Simulation summary

MACE-MPA-0 (machine-learned potential) predicts that MgAs2O6 (space group P42/mnm) has a volume of 9.9 Å³/atom.